Simulation summary

| compound | space group | system | theory | remark | result |
|---|---|---|---|---|---|
| reaction IrCp(CO)2* → IrCp(CO)* + CO* on Ir(211) precovered with 7.7 CO per nm² | - | surface cell area 1.82 nm² | harmonic transition-state theory on r²SCAN+rVV10//rev-vdW-DF2 | the same calculation in rev-vdW-DF2 missed its lab check on clean surfaces' barriers; an adsorbate's ring lies on the surface, and has nearly left its metal; an adsorbed state may be short-lived; may be too fast, as any rise to the separated fragments isn't counted | base-10 logarithm of the forward reaction rate constant in s⁻¹ at 200 °C 12.2; base-10 logarithm of the forward reaction rate constant in s⁻¹ at 300 °C 12.3; base-10 logarithm of the forward reaction rate constant in s⁻¹ at 400 °C 12.4 |
| magnesium oxide | - | lithium at the magnesium position paired with sodium at the magnesium position, charge -1, spin 1/2, about Cs symmetry, nucleus: O with 4 Mg at 2.03 to 2.16 Å and 1 Na at 2.26 Å, with the most spin | r²SCAN on HSE06 geometries | HSE06, which gave the structure, may spread the hole too far; in a test radical the isotropic part was over 25% off the all-electron value | a_iso(¹⁷O) -59.2 MHz; ¹⁷O anisotropic hfi parameter (A∥ − a)/2 -80.4 MHz |
| Ga-Zn-O in the amorphous phase (Ga:Zn at. ratio 5:1) | - | O atom (bonded to 3 Ga at 1.80 to 1.93 Å), quenched sample no. 7, free of defects | LAK on r²SCAN geometries | such values missed their lab check; a learned potential made the glass | ¹⁷O quadrupole coupling constant (C_Q) 5.27 MHz |
| α-alumina | R-3c | arsenic at the oxygen position, neutral defect, S = 1/2, directionally averaged | PBEsol (partly with r²SCAN force constants) + T-matrix and Boltzmann transport | the same calculation in r2SCAN missed its lab check; leaves out scattering by the defect's spin or reorientation | lattice thermal conductivity at 300 K for a defect concentration of 1 × 10¹⁷ cm⁻³ 36.4 W/(m·K); lattice thermal conductivity at 300 K for a defect concentration of 1 × 10¹⁸ cm⁻³ 36.2 W/(m·K); 300 K lattice thermal conductivity at a defect density of 1E19 cm-3 34.0 W/(m·K); κ_ph (T = 300 K, N_def = 1 × 10²⁰ cm⁻³) 24.2 W/(m·K); lattice thermal conductivity at 300 K for a defect concentration of 1 × 10²¹ cm⁻³ 10.9 W/(m·K) |